Relaxed structures from a DFT study of interstitial B at the Si core of the 90° Shockley partial in SiC (F-43m)

They can include metastable forms and reference structures, such as a clean host or a free molecule. Learned potentials proposed many of the starting structures, and made any amorphous part.

The defect in the dipole's cell (BC288Si288, charge +1), relaxed in r2SCAN:
577
Lattice="15.0888 -15.1411 0.0158 16.9147 15.1411 -0.0209 0 0 12.3218" pbc="T T T"
Si 17.455 -12.287 0.012
C 12.052 -10.41 0.011
Si 13.835 -9.776 0.01
C 8.44 -7.873 0.017
C 13.823 -7.88 0.006
Si 15.61 -7.256 0.005
C 15.649 -5.365 0.005
C 20.927 -5.388 0.005
Si 22.698 -4.79 0.022
Si 6.583 -4.697 0.013
Si 12.101 -4.711 0.003
Si 17.439 -4.738 0.003
C 22.752 -2.904 0.023
C 27.831 -2.917 0.009
C 12.239 -2.819 0.018
C 17.55 -2.848 0.001
Si 2.802 -2.2 0.042
Si 14.071 -2.192 0.011
C 2.596 -0.311 0.037
C 14.326 -0.31 0.011
Si 0.792 0.324 0.007
Si 6.053 0.359 0.019
C 16.294 2.213 0
C 27.265 2.162 0.006
Si 18.092 2.842 -0.004
Si 29.039 2.833 -0.005
Si 12.838 2.904 -0.001
C 18.157 4.732 0.001
C 23.55 4.683 0.03
C 12.869 4.767 0.005
Si 25.351 5.333 0.005
Si 14.631 5.378 0.003
Si 19.951 5.351 0.006
C 9.336 7.24 -0.003
C 14.628 7.254 0.007
C 19.96 7.251 0.003
Si 11.099 7.852 0.02
Si 16.389 7.884 0.002
Si 21.747 7.882 0.009
C 11.073 9.714 0.048
C 16.342 9.77 -0.001
C 21.714 9.788 -0.003
Si 12.815 10.355 0.007
Si 18.099 10.402 0
C 17.98 12.292 0.001
Si 14.452 12.909 -0.014
Si 10.942 0.508 0.134
Si 23.547 2.756 0.066
Si 24.518 -2.324 0.169
C 25.053 -0.5 0.605
Si 8.829 0.506 1.163
C 26.584 -0.491 1.317
C 9.406 -2.729 1.444
C 13.048 -12.932 1.547
C 14.737 -10.405 1.549
C 20.033 -10.375 1.529
Si 16.506 -9.774 1.547
C 11.128 -7.879 1.547
C 16.492 -7.888 1.544
C 21.775 -7.888 1.537
Si 12.931 -7.252 1.548
Si 18.264 -7.258 1.542
Si 23.543 -7.295 1.55
C 12.97 -5.35 1.548
C 18.296 -5.376 1.542
C 7.542 -5.29 1.546
Si 20.07 -4.758 1.544
Si 9.364 -4.657 1.507
Si 14.781 -4.731 1.547
C 20.156 -2.874 1.539
Si 16.717 -2.206 1.542
Si 11.355 -2.144 1.528
C 22.177 -0.384 1.49
C 16.957 -0.32 1.528
Si 18.778 0.309 1.499
Si 30.161 0.315 1.513
C 3.261 2.225 1.533
C 13.658 2.222 1.54
C 18.972 2.198 1.529
C 8.457 2.315 1.463
Si 20.803 2.803 1.534
Si 4.984 2.898 1.517
Si 15.437 2.851 1.54
Si 10.209 2.95 1.524
C 15.498 4.737 1.542
C 20.849 4.71 1.544
C 26.243 4.673 1.54
C 10.221 4.795 1.538
Si 6.698 5.397 1.507
Si 11.99 5.382 1.544
Si 17.277 5.367 1.541
C 17.285 7.258 1.541
Si 13.74 7.873 1.548
Si 19.063 7.889 1.542
C 19.027 9.787 1.537
Si 15.445 10.394 1.54
Si 20.804 10.429 1.539
C 15.346 12.28 1.53
Si 17.076 12.93 1.533
C 16.873 14.822 1.522
Si 14.81 -12.294 1.551
Si 11.13 -9.799 1.552
Si 7.54 -7.228 1.56
C 23.537 -5.448 1.559
Si 25.284 -4.839 1.625
C 3.806 -2.813 1.558
C 14.901 -2.838 1.553
Si 21.928 -2.274 1.553
Si 26.954 -2.328 1.556
Si 5.596 -2.143 1.579
C 5.336 -0.259 1.614
C 11.772 -0.294 1.589
Si 3.471 0.343 1.565
Si 13.521 0.333 1.559
Si 26.267 2.731 1.553
Si 22.655 5.329 1.568
C 11.983 7.243 1.557
C 22.663 7.255 1.55
C 13.701 9.748 1.55
C 25.256 -2.995 1.714
C 24.387 2.109 1.657
Si 23.922 0.232 1.87
C 9.101 -0.275 2.896
Si 8.603 -2.1 3.022
C 29.265 -0.333 3.011
Si 21.35 0.267 3.019
Si 27.393 0.268 2.964
Si 7.585 2.945 3.014
C 7.582 4.796 3.041
C 15.713 -12.926 3.09
Si 17.463 -12.288 3.093
C 12.048 -10.417 3.089
C 17.396 -10.406 3.087
Si 13.833 -9.781 3.088
Si 19.151 -9.766 3.081
C 8.439 -7.876 3.097
C 13.824 -7.886 3.086
C 19.133 -7.895 3.082
Si 15.611 -7.259 3.085
Si 20.895 -7.278 3.079
Si 10.235 -7.225 3.084
C 15.651 -5.37 3.083
C 20.903 -5.422 3.084
C 10.254 -5.294 3.072
Si 22.667 -4.848 3.092
Si 12.084 -4.702 3.086
Si 17.439 -4.74 3.082
Si 6.644 -4.637 3.096
C 22.676 -3.022 3.089
C 17.551 -2.853 3.079
C 27.832 -2.903 3.103
C 12.173 -2.802 3.094
C 6.639 -2.67 3.096
Si 2.848 -2.198 3.091
Si 14.043 -2.189 3.089
Si 19.338 -2.227 3.076
C 2.616 -0.308 3.088
C 14.315 -0.307 3.108
C 19.56 -0.338 3.056
Si 0.811 0.324 3.071
Si 16.125 0.324 3.084
Si 10.879 0.352 3.09
C 11.023 2.24 3.058
C 16.297 2.212 3.077
C 21.666 2.157 3.096
C 27.241 2.168 3.065
C 5.828 2.345 3.069
Si 18.097 2.84 3.072
Si 29.028 2.823 3.061
Si 12.8 2.858 3.075
C 12.848 4.736 3.083
C 18.162 4.735 3.078
C 23.547 4.685 3.129
Si 25.351 5.332 3.087
Si 9.343 5.4 3.073
Si 14.62 5.364 3.082
Si 19.958 5.357 3.083
C 14.624 7.244 3.085
C 9.335 7.25 3.082
C 19.973 7.265 3.081
Si 11.102 7.847 3.102
Si 16.389 7.881 3.081
Si 21.765 7.905 3.086
C 11.081 9.698 3.129
C 16.347 9.77 3.077
C 21.753 9.831 3.077
Si 12.814 10.358 3.095
Si 18.108 10.406 3.075
C 18.008 12.296 3.066
Si 14.442 12.918 3.057
Si 6.017 0.497 3.22
Si 23.536 2.758 3.185
Si 24.354 -2.349 3.266
C 23.846 -0.514 3.731
Si 8.114 0.51 4.258
C 22.31 -0.504 4.405
C 26.729 -0.378 4.549
C 13.034 -12.935 4.622
Si 14.804 -12.299 4.627
C 14.733 -10.409 4.629
C 20.032 -10.372 4.631
Si 11.148 -9.776 4.63
Si 16.504 -9.777 4.627
C 11.138 -7.865 4.624
C 16.49 -7.891 4.626
C 21.777 -7.885 4.62
Si 18.261 -7.262 4.623
Si 23.544 -7.284 4.636
Si 7.539 -7.229 4.638
Si 12.937 -7.247 4.624
C 12.975 -5.35 4.619
C 18.291 -5.383 4.624
C 23.54 -5.431 4.644
C 7.542 -5.294 4.638
Si 20.063 -4.772 4.623
Si 9.361 -4.657 4.626
Si 14.784 -4.731 4.621
C 20.142 -2.898 4.62
C 3.789 -2.832 4.625
C 14.909 -2.842 4.615
C 9.4 -2.728 4.625
Si 21.91 -2.331 4.612
Si 26.948 -2.271 4.632
Si 16.719 -2.206 4.616
Si 5.56 -2.144 4.625
Si 11.312 -2.147 4.647
C 16.96 -0.32 4.616
Si 3.409 0.334 4.647
Si 13.463 0.345 4.642
Si 18.759 0.313 4.6
Si 30.139 0.312 4.569
C 3.255 2.225 4.624
C 13.65 2.225 4.618
C 18.96 2.204 4.615
C 8.447 2.318 4.55
Si 15.437 2.849 4.615
Si 20.783 2.818 4.62
Si 26.337 2.81 4.638
Si 4.981 2.904 4.622
Si 10.204 2.906 4.596
C 15.497 4.736 4.62
C 20.842 4.72 4.627
C 26.278 4.717 4.623
C 10.217 4.768 4.608
Si 22.648 5.34 4.649
Si 6.7 5.397 4.593
Si 11.985 5.373 4.625
Si 17.277 5.364 4.619
C 11.982 7.236 4.637
C 17.284 7.255 4.62
C 22.661 7.262 4.631
Si 13.74 7.867 4.626
Si 19.062 7.884 4.62
C 13.703 9.741 4.627
C 19.023 9.779 4.614
Si 15.445 10.396 4.614
Si 20.799 10.419 4.613
C 15.345 12.286 4.598
Si 17.078 12.931 4.595
C 16.873 14.825 4.581
Si 25.294 -4.827 4.683
C 25.27 -2.975 4.74
C 5.159 -0.285 4.684
C 11.598 -0.265 4.687
C 24.558 2.144 4.741
Si 24.986 0.259 4.954
C 7.834 -0.276 5.99
Si 21.522 0.257 6.048
C 12.245 -2.819 6.137
Si 2.806 -2.202 6.148
Si 8.33 -2.118 6.107
C 19.647 -0.341 6.101
C 29.351 -0.337 6.126
Si 16.122 0.326 6.146
Si 27.56 0.266 6.082
C 5.883 2.246 6.149
C 21.697 2.157 6.137
C 11.093 2.358 6.148
Si 7.598 2.936 6.101
C 7.58 4.788 6.127
Si 9.346 5.391 6.146
Si 18.099 10.402 6.149
C 17.983 12.292 6.135
Si 14.452 12.909 6.142
C 15.704 -12.927 6.171
Si 17.454 -12.287 6.172
C 12.052 -10.41 6.171
C 17.394 -10.402 6.169
Si 13.835 -9.776 6.17
Si 19.15 -9.753 6.165
C 8.44 -7.872 6.179
C 13.824 -7.881 6.167
C 19.138 -7.88 6.165
Si 15.61 -7.256 6.166
Si 20.906 -7.261 6.162
Si 10.24 -7.233 6.166
C 15.65 -5.365 6.165
C 20.927 -5.388 6.167
C 10.269 -5.314 6.156
Si 22.698 -4.789 6.183
Si 6.585 -4.696 6.174
Si 12.102 -4.711 6.159
Si 17.439 -4.737 6.163
C 22.752 -2.904 6.185
C 27.832 -2.916 6.168
C 6.506 -2.802 6.189
C 17.551 -2.848 6.159
Si 14.075 -2.192 6.15
Si 19.348 -2.224 6.152
C 2.591 -0.313 6.186
C 14.329 -0.309 6.153
Si 0.789 0.323 6.161
Si 6.049 0.356 6.179
C 16.295 2.213 6.155
C 27.265 2.162 6.167
Si 18.093 2.842 6.153
Si 23.547 2.756 6.226
Si 29.039 2.833 6.155
Si 12.845 2.908 6.157
C 18.157 4.733 6.161
C 23.55 4.684 6.189
C 12.873 4.771 6.165
Si 25.351 5.334 6.166
Si 14.634 5.381 6.162
Si 19.951 5.351 6.165
C 9.337 7.242 6.156
C 14.629 7.256 6.166
C 19.96 7.251 6.164
Si 11.1 7.854 6.179
Si 16.39 7.885 6.16
Si 21.747 7.882 6.168
C 11.073 9.715 6.207
C 16.343 9.771 6.155
C 21.715 9.788 6.16
Si 12.816 10.356 6.165
Si 24.518 -2.324 6.33
Si 10.956 0.514 6.285
C 25.053 -0.5 6.766
Si 8.872 0.54 7.314
C 26.585 -0.492 7.478
C 9.527 -2.704 7.572
Si 5.423 -2.169 7.638
C 8.476 2.333 7.621
C 13.047 -12.932 7.708
Si 14.808 -12.294 7.711
C 14.736 -10.405 7.71
C 20.035 -10.386 7.696
Si 11.13 -9.799 7.713
Si 16.505 -9.773 7.708
C 11.13 -7.879 7.708
C 16.492 -7.887 7.706
C 21.775 -7.89 7.699
Si 12.932 -7.251 7.708
Si 18.263 -7.256 7.705
Si 23.543 -7.296 7.71
Si 7.54 -7.234 7.721
C 18.295 -5.375 7.704
C 23.538 -5.449 7.72
C 7.534 -5.277 7.719
C 12.973 -5.347 7.707
Si 20.069 -4.758 7.706
Si 14.783 -4.727 7.705
Si 9.382 -4.641 7.682
C 20.154 -2.873 7.7
C 3.704 -2.843 7.687
C 14.901 -2.834 7.704
Si 21.927 -2.274 7.715
Si 26.956 -2.328 7.716
Si 16.717 -2.204 7.698
Si 11.443 -2.131 7.655
C 22.176 -0.383 7.65
C 11.818 -0.274 7.734
C 16.957 -0.318 7.684
Si 3.442 0.34 7.72
Si 13.555 0.345 7.708
Si 18.778 0.309 7.657
Si 30.16 0.314 7.672
C 3.258 2.222 7.696
C 13.674 2.233 7.698
C 18.971 2.197 7.688
Si 26.267 2.73 7.713
Si 20.802 2.801 7.693
Si 4.989 2.883 7.68
Si 15.447 2.856 7.698
Si 10.229 2.968 7.681
C 15.501 4.74 7.702
C 20.848 4.706 7.704
C 26.243 4.672 7.701
C 10.227 4.808 7.697
Si 22.654 5.323 7.728
Si 6.698 5.395 7.668
Si 11.997 5.391 7.704
Si 17.276 5.364 7.701
C 11.985 7.249 7.716
C 22.66 7.248 7.712
C 17.278 7.253 7.701
Si 13.742 7.876 7.707
Si 19.052 7.875 7.701
C 13.7 9.75 7.709
C 19.003 9.77 7.695
Si 15.444 10.394 7.697
Si 20.769 10.396 7.689
C 15.347 12.279 7.684
Si 17.076 12.929 7.681
C 16.872 14.821 7.679
Si 25.285 -4.839 7.785
C 5.288 -0.286 7.756
C 24.386 2.109 7.817
C 25.257 -2.996 7.875
Si 23.922 0.232 8.031
C 9.287 -0.108 9.064
Si 27.394 0.267 9.125
C 17.394 -10.407 9.248
Si 13.833 -9.78 9.249
Si 19.15 -9.77 9.242
C 13.824 -7.884 9.247
C 19.133 -7.898 9.243
Si 15.61 -7.257 9.246
Si 20.895 -7.28 9.241
Si 10.238 -7.227 9.245
C 15.65 -5.366 9.244
C 20.903 -5.423 9.245
C 10.265 -5.291 9.232
Si 12.098 -4.696 9.247
Si 17.438 -4.738 9.243
C 17.547 -2.85 9.24
Si 14.065 -2.181 9.25
Si 19.336 -2.226 9.238
Si 9.086 -1.901 9.171
C 19.557 -0.337 9.217
C 29.268 -0.334 9.172
Si 0.801 0.323 9.233
Si 16.133 0.326 9.245
Si 21.348 0.267 9.18
C 16.301 2.212 9.238
C 27.241 2.167 9.226
C 5.848 2.298 9.228
C 11.075 2.3 9.221
Si 18.098 2.836 9.234
Si 29.028 2.822 9.222
Si 7.594 2.939 9.17
Si 12.835 2.891 9.237
C 18.157 4.726 9.239
C 7.582 4.79 9.203
C 12.864 4.758 9.244
Si 19.949 5.34 9.244
Si 25.352 5.329 9.248
Si 9.344 5.4 9.233
Si 14.629 5.374 9.243
C 14.625 7.25 9.246
C 19.949 7.237 9.242
C 9.334 7.25 9.243
Si 16.386 7.88 9.242
Si 21.732 7.858 9.247
C 16.338 9.767 9.238
C 21.684 9.754 9.239
Si 18.093 10.397 9.236
C 17.979 12.287 9.227
Si 14.447 12.917 9.218
C 15.709 -12.927 9.25
Si 17.459 -12.288 9.253
C 12.049 -10.417 9.25
C 8.441 -7.876 9.258
Si 6.549 -4.77 9.258
Si 22.667 -4.849 9.253
C 22.675 -3.022 9.25
C 6.12 -2.893 9.275
C 27.835 -2.903 9.264
C 12.205 -2.792 9.254
Si 2.798 -2.204 9.253
B 7.222 -2.063 9.269
C 2.601 -0.313 9.251
C 14.331 -0.3 9.27
Si 11.008 0.445 9.251
C 21.665 2.156 9.257
Si 23.536 2.756 9.347
C 23.547 4.682 9.29
Si 11.102 7.848 9.263
C 11.082 9.699 9.29
Si 12.815 10.358 9.256
Si 24.354 -2.349 9.427
Si 6.01 0.429 9.358
C 23.846 -0.514 9.892
Si 8.171 0.493 10.41
C 22.31 -0.504 10.566
C 26.729 -0.379 10.71
Si 30.139 0.311 10.733
C 8.446 2.309 10.707
C 16.873 14.824 10.748
C 13.033 -12.936 10.784
Si 14.802 -12.299 10.79
C 14.733 -10.409 10.79
C 20.034 -10.383 10.785
Si 11.149 -9.777 10.791
Si 16.503 -9.776 10.788
C 11.139 -7.866 10.784
C 16.489 -7.89 10.786
C 21.777 -7.889 10.781
Si 18.26 -7.261 10.783
Si 23.544 -7.286 10.798
Si 7.539 -7.237 10.8
Si 12.938 -7.245 10.786
C 18.29 -5.382 10.784
C 23.54 -5.432 10.806
C 7.534 -5.284 10.788
C 12.978 -5.346 10.783
Si 20.063 -4.772 10.783
Si 25.294 -4.827 10.845
Si 14.786 -4.728 10.785
Si 9.379 -4.647 10.773
C 3.681 -2.857 10.823
C 20.14 -2.897 10.781
C 14.906 -2.838 10.787
C 9.511 -2.707 10.811
Si 21.909 -2.331 10.773
Si 26.95 -2.272 10.794
Si 16.718 -2.204 10.783
Si 11.393 -2.133 10.837
C 16.959 -0.319 10.783
Si 3.393 0.336 10.811
Si 18.758 0.313 10.764
Si 13.489 0.353 10.815
C 3.253 2.224 10.781
C 13.662 2.233 10.783
C 18.959 2.203 10.779
Si 20.783 2.815 10.783
Si 26.338 2.809 10.799
Si 4.986 2.889 10.777
Si 10.212 2.91 10.758
Si 15.444 2.851 10.78
C 15.498 4.737 10.783
C 20.841 4.716 10.789
C 26.278 4.717 10.784
C 10.216 4.77 10.77
Si 22.647 5.334 10.812
Si 6.7 5.393 10.753
Si 11.988 5.376 10.787
Si 17.275 5.36 10.781
C 11.981 7.237 10.8
C 17.276 7.249 10.782
C 22.657 7.254 10.792
Si 13.74 7.868 10.789
Si 19.05 7.87 10.783
C 13.702 9.741 10.79
C 18.999 9.764 10.778
Si 15.443 10.394 10.779
Si 20.763 10.39 10.786
C 15.345 12.284 10.766
Si 17.076 12.93 10.769
C 25.271 -2.976 10.901
Si 5.382 -2.163 10.896
C 5.142 -0.294 10.851
C 11.645 -0.247 10.858
C 24.558 2.143 10.902
Si 24.986 0.259 11.115
C 7.835 -0.284 12.114
Si 8.329 -2.126 12.247
Si 21.522 0.257 12.21
Si 27.56 0.266 12.244
C 15.705 -12.926 12.332
C 17.395 -10.402 12.328
Si 19.15 -9.753 12.321
C 19.138 -7.88 12.322
Si 20.906 -7.261 12.322
Si 10.24 -7.234 12.325
C 10.269 -5.316 12.308
C 6.503 -2.802 12.315
Si 19.347 -2.224 12.314
C 19.647 -0.341 12.264
C 29.351 -0.337 12.289
Si 16.12 0.325 12.317
C 5.88 2.246 12.305
C 21.697 2.156 12.3
C 11.083 2.351 12.313
Si 7.594 2.93 12.261
C 7.58 4.783 12.288
Si 9.345 5.388 12.309
